Computed values

Formula, Symmetry, Method, Smallest first-neighbour distance of silver [Å], Maximum first-shell bond length around silver [Å]
monoclinic Ag1 P2, No. 14, DFT (PBEsol), 2.458, 2.786